First-principles data

Within r2SCAN, UPtSn in P-62m is found to have a crystallographic density Dx of 13.5 g/cm^3.
Within r2SCAN, SrIrSn2 in Cmcm is found to have an electron occupation of the 5d subshell per iridium atom of 8.3, an occupied Ir 5d band center relative to the Fermi level of -2.57 eV, an electron occupation of the 5s subshell per tin atom of 1.5, an occupied Sn 5s band center relative to the Fermi level of -7.60 eV, an electron occupation of the 5p subshell per tin atom of 2.9 and an occupied Sn 5p band center relative to the Fermi level of -3.06 eV.
Within r2SCAN+rVV10, V2S in P4/nmm is found to have a compression modulus of 80 GPa.
Within r2SCAN, Ca2AuGa7 in P4mm is found to have a small-sphere absorption in water over the 400–700 nm range of 11 μm²/μm³ and a small-sphere absorption in water over the 700–1350 nm range of 4.6 μm²/μm³.
TbCo4B in P6/mmm was studied in r2SCAN, where its stiffness matrix element C11 equals 259 GPa, its stiffness matrix element C12 equals 117 GPa, its stiffness matrix element C13 equals 110 GPa, its stiffness matrix element C33 equals 318 GPa and its stiffness matrix element C44 equals 75.6 GPa.
SrSc2Ga4 in Immm was studied in r2SCAN, where its Sc quadrupolar coupling constant CQ (absolute value) equals 8.43 MHz and its maximum scandium nuclear quadrupole resonance (NQR) frequency equals 1.80 MHz.
Au3Cd5 in I4/mcm was studied in r2SCAN, where its compression modulus equals 88 GPa.
Within HSE06, Mg3AsN in R-3c is found to have a calculated VBM–CBM gap of 2.28 eV.
Within r2SCAN, CoPt2Zn in Pmmm is found to have a density of states at the Fermi energy including spin-orbit interaction of 0.37 per eV per atom and a spin-orbit-corrected cohesive energy E_coh of 4.44 eV/atom.
CoPt in P4/nmm was studied in r2SCAN, where its compression modulus equals 240 GPa.
Sr2ScRhO6 in Fm-3m was studied in r2SCAN, where its mean Bader atomic volume of strontium equals 16.3 Å3, its mean Bader atomic volume of scandium equals 7.8 Å3, its mean Bader atomic volume of rhodium equals 9.6 Å3 and its mean Bader atomic volume of oxygen equals 12.7 Å3.
C16H18Cu3N2O18P4 in P-1 was studied in r2SCAN+rVV10, where its compression modulus equals 29 GPa.
Within HSE06, Rb2US2Br2 in I4/mmm is found to have a calculated minimum direct band gap of 2.51 eV.
Within r2SCAN+U, fredrikssonite (Mg2MnO2(BO3)) is found to have a bulk modulus divided by modulus of rigidity of 2.32, a vl of 8.32 km s⁻¹, a transverse sound velocity of 4.35 km s⁻¹, an average acoustic velocity of 4.87 km s⁻¹, a TD of 685 K and a theoretical minimum κL of 2.1 W m⁻¹ K⁻¹.
Within r2SCAN, Li2HfSe2S in Immm is found to have a Hf quadrupolar coupling constant CQ (absolute value) of 716 MHz, a maximum hafnium nuclear quadrupole resonance (NQR) frequency of 150 MHz, an EFG tensor eigenvalue Vzz for Se of -5.10 ×10²¹ V/m², a selenium electric field gradient (EFG) asymmetry parameter of 0.27, an EFG tensor eigenvalue Vzz for S of 3.98 ×10²¹ V/m² and a sulfur electric field gradient (EFG) asymmetry parameter of 0.01.
selenium disulfide (SeS2) in C2 was studied in r2SCAN+rVV10, where its effective mass mn* for electrons 14° away from the c axis equals 0.24 mₑ, its electron effective mass along b equals 0.51 mₑ and its electron mass in a direction 14° away from the perpendicular to the b–c plane equals 1.4 mₑ.
Within r2SCAN+rVV10, CuNiTe2 in P-4m2 is found to have an unscreened intraband plasma energy of 4.95 eV, a lowest principal unscreened plasma frequency of 4.42 eV, a lowest plasmon energy ħω_pl of 3.37 eV, a transparency bandwidth above the plasmon resonance of 0.00 eV, a plasmonic quality factor −ε1/ε2 at 633 nm of 1.1 and a total solar absorptance of an opaque surface of 40 %.
BaNb3S6 in P63/mcm was studied in r2SCAN, where its DOS at the Fermi level equals 0.37 per eV per atom.
Zr4NSe5 in C2/m was studied in r2SCAN, where its product of resistivity and electron mean free path along the least favourable axis equals 155 ×10⁻¹⁶ Ω m².
Pd6Ag2BAs in R-3 was studied in r2SCAN, where its DOS at the Fermi level equals 0.27 per eV per atom.
Within r2SCAN, Li8As2Se in Immm is found to have a conduction-band density-of-states effective mass of 0.47 mₑ, an electron effective density of states (Nc) at 300 K of 8.1e+18 cm⁻³, an energy distance from the lowest conduction band to the next of 1.62 eV, an effective hole mass of 0.60 mₑ, a mh* (DOS) of 1.3 mₑ and a hole effective density of states (Nv) at 300 K of 3.9e+19 cm⁻³.
Within r2SCAN+rVV10, Tl2TcI4Br2 in C2/m is found to have a magnetic moment per atom of 0.00 μ_B/atom.
Mn3SnO8 in R-3m was studied in r2SCAN+U, where its magnetic moment per atom equals 0.00 μ_B/atom.
LiTiSi2O6 clinopyroxene in C2/c was studied in r2SCAN+U, where its compression modulus equals 123 GPa.